Calculated properties

formula, space group, case, theory, remark, result
beta-Si3N4, P63/m, "O on N's site next to a vacancy of Si, in its lowest form at each charge", DD-r2SCAN, not checked against measurements, "lowest principal value of the elastic dipole tensor for q = -3, EF = E_VBM (positive = expansive) -0.5 eV; intermediate principal component of the defect elastic dipole in charge state -3, Fermi energy at the valence-band maximum, positive for a defect that expands the host 9.7 eV; largest principal elastic dipole component, q = -3, Fermi level referenced to and set at the VBM (positive sign for lattice dilation) 11.8 eV"
W interstitial in a-W50Si20N30, -, "seeded in the largest open-volume sites and relaxed, site-averaged", r²SCAN, a learned potential made the glass, W Bader charge in the transition state for the lowest-barrier migration hop 0.70 e; volume of the Bader basin of W at the easiest hop's saddle 15.0 Å^3; magnetic moment of W at the saddle point of the lowest-barrier hop 0.0 μ_B; distance from W to its nearest atom at the easiest hop's saddle 2.14 Å
V_O defect in amorphous InGaZnO4, -, "sample #6, 168 atoms", DD-PBE0, a learned potential made the glass; not checked against measurements, long-range Em from the lowest-energy site in the +2 charge state 1.43 eV
a-SiO2 with a surface OH coverage of 4.1 per nm², -, "reaction O-H* + MoO2Br2 → O-MoO2Br* + HBr at a full inhibitor layer of bis(dimethylamino)dimethylsilane (bound by SiMe2(NMe2)2 + H* → SiC4H12N* + C2H7N; 2.1 per nm²), less one molecule per cell,, A = 1.45 nm² per cell", rev-vdW-DF2//r2SCAN+rVV10, not checked against measurements; a higher saddle may lie on the way; an unconfirmed saddle; one patch of a glass that a learned potential made; the reference layer relaxed to a lower form; the slab has a lower form, "transition-state energy referenced to the reactants at infinite separation 0.14 eV; activation energy from the adsorbed state 0.75 eV; ETS(inhibited) − ETS(uninhibited), each at its best site -0.01 eV"
carbon-bridged OSG (SiCOH) with bridging CH2:O = 1:3 (model Si32C16O48H32), -, "one Ne atom, at the saddle point in the ring of 8 Si, 2 C and 6 O atoms forming one cell's bottleneck, centered 2.15 Å from the closest atom of the undeformed glass, with a closest contact of 2.24 Å between Ne and H", r2SCAN+rVV10, the glass is a bond-switching model, net charge on the Ne atom by Bader partitioning -0.03 e; largest single-atom displacement of the glass network 0.34 Å; deformation energy of the glass 0.10 eV
Ga-Zn-O in the amorphous phase (Ga:Zn at. ratio 1:5), -, "O atom (bonded to 1 Ga and 3 Zn; 2.80 Å from the defect) at an O vacancy (charge +2; the missing O was bonded to 1 Ga and 3 Zn; nearest metals Zn at 2.1 Å, Zn at 2.2 Å, Zn at 2.3 Å, Ga at 2.4 Å and Zn at 3.5 Å)", r²SCAN, "not checked against measurements; a learned potential made the glass; includes a lasting rearrangement of the glass; without the cell's charged background, about 0.2 eV higher per unit of positive charge; with the core hole its sign may differ", O 1s BE shift (initial state only) vs. mean O BE of the defect-free film 0.87 eV; initial-state oxygen 1s core-electron binding energy minus that of the same atom without the defect 0.61 eV
reaction W((CH3)3CN)2(N(CH3)2)2* → W((CH3)3CN)(N(CH3)2)2* + (CH3)3CN* on Si-terminated tetragonal WSi2(112), -, -, r2SCAN+rVV10//rev-vdW-DF2, this method puts whole depositions too far uphill, energy of reaction with all species adsorbed separately -1.63 eV
same-plane selenium divacancy in freestanding single-layer SnSe with the puckered structure, -, -, rev-vdW-DF2, an unsure charge correction; such values missed their lab check, trap level Et − Ev (+2/+1) 0.06 eV; trap depth Ec − Et (+2/+1) 0.95 eV; defect level ε(+2/+1) with respect to the vacuum level -4.48 eV; trap level Et − Ev (0/-2) 0.87 eV; trap depth Ec − Et (0/-2) 0.15 eV; defect level ε(0/-2) with respect to the vacuum level -3.67 eV